Computed values

- cobalt phosphoselenide in Pca2₁: r2SCAN+rVV10 net magnetization 0.00 Bohr magnetons per atom
- U₂Pt₂Sn in P4/mbm: r2SCAN meta-GGA net magnetization 0.00 Bohr magnetons per atom
- CaCuAs in P6₃/mmc: HSE06 hybrid DFT net magnetization 0.00 Bohr magnetons per atom
- NaBiNi2O6 in P312: r2SCAN+U net magnetization 0.00 Bohr magnetons per atom
- SrAsCl in Pnma: DFT (PBE) net magnetization 0.00 Bohr magnetons per atom
- Ag3Ni2O4 in P63/mmc: r2SCAN meta-GGA (remark: the magnetic order is undecided) net magnetization 0.22 Bohr magnetons per atom
- perovskite-type HoRh₃B: DFT (PBE) (remark: 4f moments left out) net magnetization 0.00 Bohr magnetons per atom
- WTcCl₇ in C2/m: r2SCAN+U net magnetization 0.00 Bohr magnetons per atom